Formula & Symmetry & Functional & Remark & Result \\
\hline
Ba3TiTc2O9 & P63/mmc & r²SCAN & - & largest atomic magnetic moment 1.43 Bohr magnetons; saturation magnetic polarisation J_s 0.00 T; E(lowest non-FM order) − E(FM) -126 meV per magnetic atom \\
V5F17 & C2/m & r2SCAN+U & the magnetic order is undecided & largest atomic magnetic moment 1.54 Bohr magnetons; saturation magnetic polarisation J_s 0.24 T \\